Computed values

## rutile-phase TiO2 in which, per 12 formula units, P occupies 4 of the Ti sites and 1 Ti site is left empty, lowest arrangement found, stress-free, space group C2, the ideal rutile cell's axes a ≤ b
LDA results
remark: the same calculation in r2SCAN+rVV10 missed its lab check; the rutile cell is partly reconstructed; undoped rutile TiO2 comes out much too soft
soft-mode frequency along a: 197 cm-1
soft-mode frequency along b: 313 cm-1
soft-mode frequency along c: 210 cm-1
soft-mode share of the ionic permittivity along a: 0.11
soft-mode share of the ionic permittivity along b: 0.17
soft-mode share of the ionic permittivity along c: 0.11